Computed values

a Σ5 (310)[001] symmetric tilt boundary in fcc Cu containing interstitial C (1 C per 0.20 nm² of GB, tension ⊥ GB, 0 K, fixed lateral cell, 40-site bicrystal, min. lateral size 3.6 Å, GB–GB distance 12 Å) was studied in RPBE (remark: not checked against measurements; usually a few % past an instability), where its ideal tensile strength (ITS, max. normal stress) equals 11.8 GPa.
An ordered alloy with C on 1 of 8 N sites in TiN (Fm-3m) (neutral Ti8N7C cell of symmetry Fm-3m, in tension along [100], other stresses relaxed) was studied in PBEsol (remark: not checked against measurements; earlier instabilities weren't tested; the pure host has one before its peak), where its tensile σ_ideal (first true-stress peak) equals 33.2 GPa and its ε_eng at peak tensile stress equals 15 %.